DFT results

TiAl2MgO6 in R3, -2.4% [0001] uniaxial strain by r2SCAN → energy difference ΔE with respect to the unstrained lattice 5.457 meV per atom, uniaxial stress (+ tensile, − compressive) -7.819 GPa
Zn3Fe3Ru2OsTa3 in Imm2 by PET-OMat-S (machine-learned potential) → shear modulus (VRH average) 78.32 GPa, VRH-averaged elastic modulus E 208.1 GPa, highest Gamma-point phonon wavenumber of the calculated cell 236.8 cm^-1, TaRuFeZn–TaOsFeZn mixing energy (F-43m endmembers as reference) -0.736 meV per atom, Poisson's ratio from the Hill-averaged bulk and shear moduli 0.329, polycrystalline longitudinal sound velocity 4.906 km/s
rock-salt SnSe, -4.5% [111] uniaxial strain, lateral dimensions fixed by optPBE-vdW → energy difference ΔE with respect to the unstrained lattice 13.31 meV per atom, uniaxial stress (+ tensile, − compressive) -3.373 GPa
Ba2GeO4 in I4/mmm by rev-vdW-DF2 → theoretical bandgap 2.18 eV